At the r²SCAN+rVV10 level, antipolar orthorhombic (Pbca) Hf0.5Zr0.5O2 with Te on 3.12% of the cation sites (stress-free, one quasi-random Zr16Hf15TeO64 cell) shows an average QTAIM atomic charge of Te of 2.48 e, an average QTAIM atomic charge of Hf of 2.73 e, an average QTAIM atomic charge of Zr of 2.69 e and an average QTAIM atomic charge of O of -1.35 e.